Within r²SCAN+SOC, Ag2In (space group Cmcm) is found to have a DOS within ~0.4 eV of EF of 0.278 states/eV per atom.
BaIn2 (space group P63/mmc) was studied in TM (remark: doubtful), where its DOS within ~0.4 eV of EF equals 0.169 states/eV per atom.
Within DFT-LDA, TaSi5Mo2Ru4 (space group I4/mmm) is found to have a DOS within ~0.4 eV of EF of 0.477 states/eV per atom.
Within r²SCAN+SOC, CrFe2ScN (space group P4/mmm) is found to have a DOS within ~0.4 eV of EF of 0.578 states/eV per atom, a highest spin moment of any atom of 2.271 μ_B and a maximum magnitude of the site-projected orbital moment of 0.034 μ_B.